First-principles data

| compound | space group | system | functional | remark | result | lab value |
|---|---|---|---|---|---|---|
| Ru<sub>5</sub>Ir<sub>6</sub>Co | Immm | (0 0 1)-oriented surface, 5.7 Å thick | r2SCAN+rVV10 | doubtful | work function 5.21 eV | - |
| Bi<sub>2</sub>Pd | Fm-3m | (1 1 0)-oriented surface, 14.3 Å thick | r²SCAN | - | surface formation energy 0.56 J/m² | - |
| Sc2IrAl | Fm-3m | Y substituting for Sc, 1 in 16 | GAM | doubtful: it includes the strain energy of another functional's geometry | ΔE<sub>sub</sub> 0.64 eV | - |
| MgAgSn | I4/mmm | Au<sub>Ag</sub>, 1 of 10 replaced | PBEsol | - | density of states N(E) averaged over approximately E<sub>F</sub> ± 0.4 eV 0.365 states/eV per atom | - |
| Ag<sub>2</sub>MnGeS<sub>4</sub> | I-4 | As<sub>S</sub>, 1 of 16 replaced | PBEsol+DMFT | - | largest screened d-shell local moment in the paramagnetic phase 4.751 μ_B; maximum short-time (τ = 0) d-shell moment 4.778 μ_B | - |
| TiVO4 | - | (110) film, about 14 Å thick ({112} on the underlying tetragonal axes), with S for the outermost O | PBEsol | - | theoretical E<sub>gap</sub> 0.00 eV | - |
| tetragonal zircon bismuth orthovanadate | I4<sub>1</sub>/amd | (1 0 0)-oriented surface, 7.3 Å thick | LDA | doubtful: it includes the strain energy of another functional's geometry | surface formation energy 0.52 J/m² | - |
| MnCo<sub>5</sub> | P4/mmm | (1 1 0)-oriented surface, 3.4 Å thick | PBEsol+DMFT | - | largest screened d-shell local moment in the paramagnetic phase 3.753 μ_B; maximum short-time (τ = 0) d-shell moment 3.866 μ_B | - |
| Au6Cu5 | Immm | Ag substituting for Au (next to 5 Au and 6 Cu), 1 in 18 | PBEsol | - | ΔE<sub>sub</sub> 0.20 eV | - |
| Mg3N2 | P63/mmc | - | SevenNet-0 (machine-learned potential) | - | enthalpy of formation -0.71 eV per atom | Mg3N2 (cubic, Ia-3): formation enthalpy = -461 kJ/mol |
| Cu<sub>3</sub>Sn<sub>2</sub>Bi | P6<sub>3</sub>/mmc | (10-10)-oriented surface, 10.9 Å thick | r2SCAN+SOC | - | work function 4.38 eV | - |
| Hf3VC4 | Pm-3m | Zr substituting for Hf, 1 in 12 | HSE06 | - | density of states N(E) averaged over approximately E<sub>F</sub> ± 0.4 eV 0.244 states/eV per atom | - |